Simulation summary

oxygen vacancy near the HfO2/GaN(0001) interface, interface 2, GaN (000-1) (N face)/amorphous HfO2, d = 1.5 Å into the HfO2, site bonded to 3 Hf atoms | DFT-HSE06 (remark: one site in one model; shallow levels aren't counted; a nearby site is lower; a lower state of another sort isn't counted; the defect moves or rebonds away from this site; a lower structure may be missing) | stable charge with the Fermi level at the VBM of GaN 2 e | stable charge with the Fermi level at the CBM of GaN 0.00 e
regular Si-Si bond near the SiO2/Si(001) interface (model 2), 1.9 Å into the Si from interface 1, total charge 0, reaction: Si-Si + HF → Si-F + H-Si | RPBE (remark: one path at one site in one model; an end point may not be fully relaxed; not checked against measurements) | reverse barrier 2.02 eV
wurtzite AlN in P63mc, #186, Hf-on-Al substitution paired with a S-on-N substitution, global-minimum configuration found for each charge state | DD-r2SCAN (remark: the pair may not be bound; not checked against measurements) | transition level above valence band (+2/+1) 4.33 eV | pressure coefficient of the transition level's height above the valence band (+2/+1) 1 meV/GPa | pressure coefficient of the transition level's depth below the conduction band (+2/+1) 43 meV/GPa
RhF6 + (CH3)3CNH2 → Rh((CH3)3CNH)F5 + HF (protonolysis, gas phase) | PBE0-D3(BJ)//ωB97X-D3(BJ) (remark: the same calculation in ωB97M-V missed its lab check on transition metals' reaction enthalpies; a species has a lower, rearranged form; a species is a high-lying quartet, not what would really form) | reaction enthalpy at 298 K -202.7 kJ/mol